When the (11-20) surface of CaHgO2 (R-3m) (7.1 Å film) is calculated with r2SCAN+SOC, the VBM depth below vacuum is 5.17 eV.
We ran HISS on a film with its surfaces parallel to the (010) planes of BaMgF<sub>4</sub> (barium magnesium tetrafluoride) (thickness ~7 Å, Cl replacing the outermost F atoms) and found that its VBM depth below vacuum is 7.51 eV.
When the (11-20) surface plane of Cs<sub>3</sub>K<sub>2</sub>AuAs<sub>2</sub> (R-3m, no. 166) (6.0-Å-thick slab) is calculated with HSE06, the VBM depth below vacuum is 1.32 eV.
When a 2D slab of HfZrS<sub>2</sub>Se<sub>2</sub> (C2/m, no. 12) (3L) is calculated with optB88-vdW, the VBM depth below vacuum is 6.17 eV.
When the (100) surface plane of Li<sub>2</sub>BaSiTe<sub>4</sub> (I-42m, no. 121) (7.5-Å-thick slab) is calculated with HSEsol, the VBM depth below vacuum is 6.15 eV.
When the (100) surface of NaAgF2 (C2/m) (10.9 Å film) is calculated with PBEsol, the VBM depth below vacuum is 5.82 eV.
We ran MVS on a 2D slab of AsP<sub>3</sub> (Cm, no. 8) (1L) (remark: doubtful) and found that its VBM depth below vacuum is 6.47 eV.
When the (010) surface plane of InAl<sub>2</sub>N<sub>3</sub> (Cc, no. 9) (14.6-Å-thick slab) is calculated with SG4, the VBM depth below vacuum is 5.07 eV.
We ran HSE06 on the (001) surface of RbReO4 (I41/a) (13.0 Å film) and found that its VBM depth below vacuum is 8.68 eV.
When the (010) surface of Bi2InS4I (C2/m) (3.9 Å film) is calculated with HISS+SOC, the VBM depth below vacuum is 7.11 eV.
We ran r2SCAN+SOC on the (11-20) surface plane of BaSrZn<sub>2</sub>Sn<sub>2</sub> (P-3m1, no. 164) (4.6-Å-thick slab) and found that its VBM depth below vacuum is 3.23 eV.
We ran mTASK on the (010) surface of LaBiO2Se (P21/m) (4.1 Å film) and found that its VBM depth below vacuum is 4.51 eV.
When the (110) surface plane of Al<sub>2</sub>GeTe (I-42d, no. 122) (19.0-Å-thick slab) is calculated with PBEsol, the VBM depth below vacuum is 4.82 eV.
We ran r2SCAN on the (11-20) surface of RbIrTe2 (R-3m) (10.3 Å film) and found that its VBM depth below vacuum is 3.37 eV.
When the (100) surface plane of La<sub>2</sub>SnSe<sub>5</sub> (Pbam, no. 55) (4.0-Å-thick slab) is calculated with HSE06, the VBM depth below vacuum is 6.47 eV.
We ran PBEsol on the (001) surface plane of CaCoF<sub>4</sub> (I4<sub>1</sub>/a, no. 88) (10.9-Å-thick slab) and found that its VBM depth below vacuum is 5.17 eV.
We ran PBEsol on the (110) surface of alpha-PbO2-type SnO2 (Pbcn) (11.0 Å film) and found that its VBM depth below vacuum is 7.22 eV. As measured, SnO2 (P42/mnm) has an ionisation energy of 7.9 eV (valence band maximum relative to vacuum).
When a 2D slab of LiSnBr<sub>3</sub> (Cmc2<sub>1</sub>, no. 36) (1L) is calculated with vdW-DF2, the VBM depth below vacuum is 7.10 eV.
We ran PBEsol on the (11-20) surface of MgLuAlO4 (R3m) (8.4 Å film) and found that its VBM depth below vacuum is 5.38 eV.
When Ge substituting for P (site 2 of 4) in a sheet of SiP2 (1 in 32) is calculated with HSE06, the VBM depth below vacuum is 5.92 eV.
We ran LDA on a sheet of PoHgSe2 (C2/m) (1 layer) and found that its VBM depth below vacuum is 5.63 eV.
When the (010) surface plane of CsZnAs (C2/m, no. 12) (8.3-Å-thick slab) is calculated with HSE12s, the VBM depth below vacuum is 2.83 eV.
We ran r2SCAN on the (10-10) surface of 2H-CuAlO2 (P63/mmc) (9.9 Å film) and found that its VBM depth below vacuum is 4.82 eV.
When the (10-10) surface of Pb6STe5 (P-3m1) (3.9 Å film) is calculated with HSE06, the VBM depth below vacuum is 4.76 eV.